r2SCAN+rVV10 run on a-SiO2 (4.1 OH/nm²), band of the rock of CH3 bonded to Si (mixed with the symmetric Si-O stretch of O bonded to two Si; the highest in wavenumber of 3 such; 2 modes per cell) at the reacting site after the step O-H* + O-SiMe2(NMe2)* → (O)2SiMe2* + HNMe2 (earlier: SiMe2(NMe2)2 binds at O-H and loses NMe2 as HNMe2), 1.5 nm² cell (remark: not checked against measurements; one small patch, and a learned potential made the glass; the product may have lower forms) finished: infrared intensity (per cell, field normal to the surface) = 14 km/mol